Sr2AuIn (P21/m) by r²SCAN -> average Bader volume per Sr atom 23.0 Å^3, average Bader volume per Au atom 41.5 Å^3, average Bader volume per In atom 44.6 Å^3
Sr2CuInO3S (P4/nmm) by r²SCAN -> average Bader volume per Sr atom 17.4 Å^3, average Bader volume per Cu atom 13.3 Å^3, average Bader volume per In atom 11.8 Å^3, average Bader volume per O atom 15.3 Å^3, average Bader volume per S atom 24.1 Å^3